First-principles data

Compound	Case	Theory	Specific surface energy [J/m^2]
double perovskite barium indium niobate	(100) face	DFT (r2SCAN)	1.15